{"formula": "monoclinic gallium sesquioxide", "case": "C_O, 3-fold Ga-coordinated O site, mean distance 1.91 Å, total magnetic moment 1 μB for q = +3 and 0 μB for q = +2, metastable configuration for q = +2", "xc": "DD-r²SCAN + one-dimensional multiphonon theory with HSE06 coupling", "remark": "it has rearranged away from the named sites; one charge is never the lowest (negative U); near or past the s-wave limit, so it only shows fast capture; such values missed their lab check badly, and real capture can be far faster", "direct NMP electron capture cross section, 300 K, charge state +3 [cm²]": 3.4e-13}
{"formula": "amorphous InGaZnO4", "case": "In atom (bonded to 5 O; 3.82 Å from the defect) at interstitial H (charge -1; as H on metal; nearest metals Zn at 1.6 Å, Zn at 1.8 Å, In at 2.7 Å, In at 2.7 Å and Zn at 3.2 Å)", "xc": "HSE06 on r²SCAN geometries", "remark": "such values missed their lab check, which had only other elements; a learned potential made the glass; usually not the lowest form at this charge; includes a lasting rearrangement of the glass", "¹¹⁵In quadrupole coupling C_Q (eQV_zz/h) [MHz]": 270}
{"formula": "an isolated pair of neutral S and Rb atoms", "case": "lowest electronic state found, relative to the separate atoms", "xc": "scalar-relativistic ωB97M-V", "remark": "not checked against measurements", "interaction potential at an internuclear distance of 0.5 Å [eV]": 1178.6, "interaction potential at an internuclear distance of 0.6 Å [eV]": 664.9, "interaction potential at an internuclear distance of 0.7 Å [eV]": 410.9, "interaction potential at an internuclear distance of 0.8 Å [eV]": 271.0, "interaction potential at an internuclear distance of 0.9 Å [eV]": 182.4, "interaction potential at an internuclear distance of 1 Å [eV]": 122.5}
{"formula": "otherwise H-covered Si(001)-2×1 under +1.5% in-plane strain", "case": "reaction Cl* + H* → HCl(g) (recombinative desorption) at neighbouring atoms of two dimers in one row (Si-Cl and Si-H), surface cell area 2.44 nm²", "xc": "r²SCAN+rVV10", "remark": "this method missed its lab check on barriers; a lower path may exist", "activation energy [eV]": 2.98, "barrier for the back reaction of the adsorbed products [eV]": 0.05, "overall reaction barrier, maximum energy rise from any state to a subsequent state, including product desorption [eV]": 3.13}
{"formula": "aminated m-HfO2(001) with 3.8 bridging NH2/nm² and 3.8 bridging OH/nm²", "case": "S atom (bonded to H and C, and to Hf of the surface; accepting an H bond from N) of intact adsorbed EtSH, adsorbed at an areal density of 0.95/nm²", "xc": "r²SCAN ΔSCF on r²SCAN+rVV10 geometries", "remark": "its lab check passed, but had no case like this; the surface is metastable, as it has a lower form", "S 2p3/2 binding energy (referenced to the vacuum level of the adsorbate-free surface, calibrated to one measured line) [eV]": 168.58}
{"formula": "Cu (111), bare", "case": "reaction Hf(NMe2)4 → C8H23HfN4* + H* (by C-H scission; Hf(NMe2)4 = tetrakis(dimethylamido)hafnium) at a full inhibitor layer of iodoethane (bound by EtI → C2H5* + I*; 2.7 per nm²), less one molecule per cell,, 1.48 nm² surface unit cell, gas-phase pressure of 10 Pa", "xc": "transition-state theory on optB88-vdW//r²SCAN+rVV10", "remark": "not checked against measurements; an unconfirmed saddle; assumes that the H is carried off; with estimated vibrations", "log₁₀ of the net reaction rate per surface site (s⁻¹) at 150 °C, side reactions ignored": -1.0, "log₁₀ of the net reaction rate per surface site (s⁻¹) at 250 °C, side reactions ignored": -1.8, "log₁₀ of the net reaction rate per surface site (s⁻¹) at 350 °C, side reactions ignored": -2.4}
{"formula": "atomic N overlayer on the mixed Sc/Si termination of ScSi(010) (axis convention c < a < b)", "case": "1.16 nm² surface supercell", "xc": "rev-vdW-DF2", "remark": "not checked against measurements; the surface itself rearranges; the thin slab's top layer has slid", "adlayer formation energy per adsorbate at 13.8/nm², with gas-phase N2 as the reference state [eV]": -1.43}
{"formula": "bilayer MoSSe with the Se–Se interface (S–Mo–Se/Se–Mo–S) and AbA BcB stacking", "case": "atomic planes listed from the bottom, A/B/C for anions and a/b/c for cations", "xc": "rev-vdW-DF2", "remark": "not checked against measurements", "computed energy band gap [eV]": 1.29}
{"formula": "reaction WCl5(C2H4)(g) → WCl5(g) + C2H4(g)", "xc": "PBE0-D3(BJ)//ωB97X-D3(BJ)", "remark": "not checked against measurements", "BDE(0 K) [eV]": 0.36}
{"formula": "gas-phase ion-pair formation e⁻ + InH2(OEt) → InH2⁻ + OEt⁺ (rearranged) + e⁻", "xc": "B2GP-PLYP-D3(BJ)//ωB97X-D3(BJ)", "remark": "not checked against measurements", "thermochemical threshold E_th(0 K) [eV]": 8.35}
{"formula": "single Bi atom on suspended single-layer 1T-ZrS2 with one V_S in the top face", "case": "transition state for permeation through the layer", "xc": "r²SCAN+rVV10", "atom height above the monolayer mid-plane [Å]": -1.48, "Bader charge of Bi [e]": -0.07, "Hirshfeld spin moment of Bi [Bohr magnetons]": 0.02, "N↑ − N↓ [Bohr magnetons]": 1, "closest Bi–S distance [Å]": 2.69, "closest Bi–Zr distance [Å]": 3.00}
{"formula": "HCl/SnO2(110) (rutile, 1.6 molecules nm⁻² adsorbed on the clean surface)", "case": "reaction HCl(g) → HCl(surface, split or whole), surface unit cell of 1.29 nm²", "xc": "r²SCAN+rVV10", "remark": "not checked against measurements; sensitive to the slab's thickness", "average reaction energy from zero to this coverage [eV]": -2.51, "average reaction energy from 0.8 per nm² to this coverage [eV]": -2.55}
{"formula": "B-ditantalum pentoxide", "sg": "C2/c", "case": "Zn_Ta", "xc": "DD-RSH-CAM", "nearest-neighbour distance d_NN of Zn (neighbour: O), charge -2 [Å]": 1.99, "Zn off-site displacement, q = -2 [Å]": 0.14, "nearest-neighbour distance d_NN of Zn (neighbour: O), charge -3 [Å]": 1.95, "Zn off-site displacement, q = -3 [Å]": 0.05}
{"formula": "reaction cyclo[C(CC)CCHCHCH]* → cyclo[CCCHCHCH]* + C2* on Al/Ir-terminated IrAl(110)", "xc": "harmonic transition-state theory on optB88-vdW//rev-vdW-DF2", "remark": "the same calculation in rev-vdW-DF2 missed its lab check on barriers; a much lower path may exist", "log10(k_1/s⁻¹), forward step, T = 200 °C": -3.6, "log10(k_1/s⁻¹), forward step, T = 300 °C": -0.6, "log10(k_1/s⁻¹), forward step, T = 400 °C": 1.4, "log10 of the reverse rate coefficient in s⁻¹ per surface site at 300 °C, for unit coverages of the reacting species": 0.7}
{"formula": "isolated Nb adatom on Ru(0001)", "xc": "GGA-PBEsol", "remark": "the same calculation in r2SCAN+rVV10 missed its lab check on metal adatoms", "adsorption energy relative to the free atom (negative = bound) [eV]": -7.657}
{"formula": "aqueous cleavage of the Si-C bond of SiF-CH2 at a corner of the cage Si4(CH2)6, whose other corners bear H (a cluster model of SiC) by HF2⁻", "case": "associative pathway, 3 additional explicit waters, etchant concentration 1 mol/L", "xc": "ωB97M-V/SMD//B3LYP-D4", "remark": "this method missed its lab check", "electronic part (gas phase) of the Gibbs activation barrier at 25 °C [kJ mol⁻¹]": 34.1, "continuum solvation correction ΔΔG_solv to the free-energy barrier at 25 °C [kJ mol⁻¹]": 70.4, "zero-point component ΔE_ZPE of the Gibbs activation energy at 25 °C [kJ mol⁻¹]": 2.0, "thermal enthalpy contribution to the Gibbs free energy of activation at 25 °C [kJ mol⁻¹]": 2.5, "−TΔ‡S (25 °C) [kJ mol⁻¹]": 50.1}
{"formula": "dissociation of adsorbed Ir(cyclo[CCHCHCHCH])(C2H4)2 into Ir(C2H4)2* and cyclo[CCHCHCHCH]* on Ir(211)", "xc": "rev-vdW-DF2", "remark": "the barrier may be too low, as DFT didn't follow the whole path", "Ir-C bond length in the transition state (breaking bond) [Å]": 2.71, "rigid-slab imaginary frequency at the first-order saddle point, given as a positive number [cm^-1]": 29, "Q_ads^TS (Bader, net) [e]": -0.48, "E_ZPE(TS) − E_ZPE(IS) [eV]": -0.04}
{"formula": "dissociation of adsorbed Si2H6 into 2 adsorbed SiH3 on Mo(110) with 4.5 preadsorbed N(CH3)2 per nm²", "case": "1.12 nm² surface supercell", "xc": "harmonic transition-state theory on RPBE//rev-vdW-DF2", "remark": "the layer rearranges into a higher form than its reference, and a lower one may exist; only an estimate, as no saddle converged", "log10 of the reverse rate coefficient in s⁻¹ per surface site at 300 °C, for unit coverages of the reacting species": -17.2}
{"formula": "Hf(OEt)4 adsorbed on TiN(111), with a full layer of O in the places of the next N, and H on one O in three", "case": "intact molecule, surface coverage 0.62 nm^-2", "xc": "vdW-DF2", "remark": "not checked against measurements; an idealized termination; counts from the monomer, though the vapour can be largely dimers; at best metastable, as a reacted form is lower in r2SCAN+rVV10", "E_ads (negative for stable adsorption) [eV]": -2.00}
{"formula": "amorphous Si3N4 (4.3 NH2 and 4.3 NH per nm²) relative to amorphous SiO2 (4.1 OH per nm²)", "case": "initial uptake of tricarbonyl(trimethylenemethane)ruthenium after the inhibitor trimethoxy(propyl)silane (100 Pa; a layer with a one-molecule gap in each cell wherever it stays), P_prec = 10 Pa", "xc": "transition-state theory on r²SCAN+rVV10 (no better than guessing on published processes)", "remark": "this method missed its lab check on sticking probabilities; first steps on ideal surfaces, not a film's selectivity; one patch of a glass that a learned potential made; the limits are for a further step that takes 1 s or no time; the reference surface relaxed to a lower form; the slab has a lower form; this approach missed its lab check on selectivity", "lower bound on log₁₀(r_Si3N4/r_SiO2) at 150 °C": -6.2, "lower bound on log₁₀(r_Si3N4/r_SiO2) at 250 °C": -6.6, "lower bound on log₁₀(r_Si3N4/r_SiO2) at 350 °C": -5.3, "upper limit of log10 of the uptake rate on Si3N4 over that on SiO2 at 150 °C": -2.2, "upper limit of log10 of the uptake rate on Si3N4 over that on SiO2 at 250 °C": 0.0, "upper limit of log10 of the uptake rate on Si3N4 over that on SiO2 at 350 °C": 2.2}
{"formula": "gaseous WCl4⁻", "case": "quartet, anion of: tungsten tetrachloride", "xc": "ωB97X-D3(BJ)", "Hirshfeld partial charge on tungsten [e]": 0.25, "Hirshfeld partial charge on each chlorine atom [e]": -0.31, "Hirshfeld spin density on W": 2.44, "Hirshfeld atomic spin population of each Cl": 0.14}
{"formula": "Co", "sg": "P63/mmc", "case": "cleavage through a sheet of Y on Co sites in the (0001) plane, 4.78 Y per nm² or 1 per 4 primitive cells of the plane, neutral cell, cut between atomic planes 1.98 Å apart", "xc": "RPBE on rescaled PBEsol geometries", "remark": "the same calculation in PBEsol missed its lab check", "change in relaxed work of separation per Y atom (bulk-to-surface segregation energy, negative if embrittling) [eV]": -2.76, "change in relaxed work of separation ΔW_sep/W_sep,0 relative to the pure crystal [%]": -53.1}
{"formula": "CH3-terminated amorphous SiO2 (4.1 Si-CH3 nm⁻²)", "case": "surface Si atom (bonded to 2 O and C, and to O of the adsorbate; 1.8 Å below the adsorbate-free surface's top heavy atom) beside reacted atomic O (turned into CH3O (with CH3 from the slab, on Si)), adsorbed at an areal density of 0.69/nm²", "xc": "r²SCAN+rVV10", "remark": "one small patch, and a learned potential made the glass; other products may be lower", "shortest Si–O bond [Å]": 1.63, "max. Si-O bond distance [Å]": 1.64, "internuclear distance of the silicon-carbon bond [Å]": 1.84, "length of the Si-O bond to the adsorbed species [Å]": 1.62}
{"formula": "titanium(IV) oxide (TiO2)", "sg": "P42/mnm", "case": "[10-1](101) slip, slip between atomic layers separated by 0.76 Å", "xc": "LDA on r²SCAN geometries", "remark": "not checked against measurements; the crystal is soft or unstable, so it depends on the cell's height", "unstable stacking fault energy γ_usf with relaxation only normal to the slip plane [mJ/m²]": 2439}
{"formula": "amorphous indium gallium zinc oxide with an atomic ratio of In:Ga:Zn = 2:1:3", "case": "O atom (bonded to 2 In and 2 Zn; 3.02 Å from the defect) at an O vacancy holding one H (charge +1; as H on metal; the missing O was bonded to 2 In and 2 Zn; nearest metals In at 1.9 Å, Zn at 1.9 Å, In at 2.4 Å, Zn at 2.4 Å and Zn at 3.7 Å)", "xc": "r²SCAN", "remark": "not checked against measurements; a learned potential made the glass; without the cell's charged background, about 0.2 eV higher per unit of positive charge; with the core hole its sign may differ", "initial-state O 1s core-level shift (CLS) from the mean O binding energy in the defect-free film [eV]": -0.30, "initial-state contribution to the O 1s binding energy shift, referenced to the same atom with no defect present [eV]": -0.19}
{"formula": "fcc Cu(111)/bcc Ta(110)/fcc Cu(111) sandwich with 2 atomic layers of Ta", "case": "stack listed bottom to top, 14:10:14 surface unit cells, maximum strain 2.1%, twist between close-packed rows of successive crystals 9° then 9°, leads twinned", "xc": "r²SCAN", "remark": "an idealized interface", "interlayer spacing at the Ta/top Cu interface [Å]": 2.32, "shortest tantalum–copper distance between the tantalum and the copper on top of it [Å]": 2.53}
{"formula": "zirconium chloride (ZrCl4)", "sg": "P2/c", "xc": "optB88-vdW//rev-vdW-DF2", "remark": "not checked against measurements; has imaginary modes", "harmonic formation enthalpy at 298 K relative to solid Zr and gaseous Cl2 at 1 bar [eV/atom]": -2.058}
{"formula": "isolated neutral F–Os diatomic system", "case": "most stable electronic state found, E = 0 for the dissociated atoms", "xc": "scalar-relativistic Hartree-Fock", "remark": "not checked against measurements; lacks spin-orbit coupling, which matters here", "interaction potential at an internuclear distance of 0.8 Å [eV]": 171.2, "interaction potential at an internuclear distance of 0.9 Å [eV]": 101.1, "interaction potential at an internuclear distance of 1 Å [eV]": 60.99, "interaction potential at an internuclear distance of 1.1 Å [eV]": 36.58, "interaction potential at an internuclear distance of 1.2 Å [eV]": 21.28, "interaction potential at an internuclear distance of 1.3 Å [eV]": 11.48}
{"formula": "gas-phase dissociation Al(dmae) → Al + dmae", "case": "dmae: 2-dimethylaminoethoxo", "xc": "ωB97M-V//ωB97X-D3(BJ)", "remark": "not checked against measurements", "BDE(0 K) [eV]": 5.32}
{"formula": "hydrogen interstitial (H_i) in a-In-Ga-Zn-O with In:Ga:Zn = 5:1:6", "case": "N = 162 atoms, sample 4, E_F − E_CBM = 0, with respect to ½H2", "xc": "HSE", "remark": "a learned potential made the glass; not checked against measurements", "E_form (q = +1, most stable site) [eV]": -0.98, "defect formation energy at the lowest-energy site (q = -1, only the hydride counted for q = -1) [eV]": 1.02, "formation energy of the charge -1 defect at its most stable site as an OH group with two electrons trapped alongside [eV]": 0.42}
{"formula": "Si2N• center near the Si3N4/Si(001) interface", "case": "1.6 Å into the amorphous Si3N4 from interface 2, total charge 0, reaction: N• + H2 → N-H + H", "xc": "r²SCAN + transition-state theory with a kT/h prefactor", "remark": "one path at one site in one model; the bonds that change differ from those named; the released atom ends up bonded, not free; a carrier stays in the bands, so the reacting atoms have another charge; not checked against measurements", "base-10 logarithm of the zero-point-corrected forward rate in s⁻¹ at 125 °C": 10.9, "base-10 logarithm of the zero-point-corrected forward rate in s⁻¹ at 400 °C": 11.9, "log10 k_r (s⁻¹, ZPE-corrected, T = 125 °C)": 7.6, "log10 k_r (s⁻¹, ZPE-corrected, T = 400 °C)": 10.0}
{"formula": "hydrogenated amorphous silicon carbonitride (SiCN:H) with 21% H (modelled as Si46N32C26H28)", "case": "reaction Si-C + NH3 → Si-NH2 + H-C of one molecule with one Si-C bond, mean over 3 typical bonds", "xc": "rev-vdW-DF2 on r²SCAN+rVV10 geometries", "remark": "barely checked against measurements; the glass is a bond-switching model; this glass's gap and easiest reactions may be those of defects; probably about 0.2 eV too low, to judge by coupled cluster on molecules; many such bonds gave no path; at some sites a higher saddle may lie on the way; at some sites it includes the molecule's move from another atom, where it may react more easily", "activation barrier ΔE‡ referenced to the molecule's most stable precursor state at the bond [eV]": 1.83}